Computed values

formula  theory  smallest bond length between C of the adsorbate and Cu of the surface [Å]  smallest bond length between O of the adsorbate and Cu of the surface [Å]  maximum C-C bond length within the adsorbate [Å]  C–O bond length in the adsorbate [Å]
CCCHCHCHCHCO* on Cu(111)  rev-vdW-DF2  1.96  2.10  1.44  1.27